Computed values

an unsupported 6-cation-layer Hf0.5Zr0.5O2 (001) slab cleaved from the antipolar Pbca phase (indexed on the 10.0 × 5.2 × 5.1 Å cell, Hf and Zr in alternate planes, clean, 2 Gd-for-Hf substitution and 1 O vacancy per surface cell of 53 Å², dopants in the middle layers) was studied in r2SCAN+rVV10 (remark: not checked against measurements; the doped film is only metastable; includes a rearrangement of a face), where its solution energy (taking up bixbyite Gd2O3 and giving off monoclinic HfO2) equals 0.324 eV per Gd and its magnitude of the change on doping in the vacuum-level step equals 0.50 eV.